Computed values

## hexagonal MoP (molybdenum phosphide) in P6̄m2, hexagonal, magnesium interstitial migration
r2SCAN results
Bader charge on Mg in the most stable configuration: 1.54 e
local magnetic moment on Mg in the most stable configuration: 0 Bohr magnetons
relaxation volume in the lowest-energy state: 16.9 Å3
nearest magnesium-phosphorus separation in the lowest-energy state: 2.17 Å
nearest magnesium-molybdenum separation in the lowest-energy state: 2.53 Å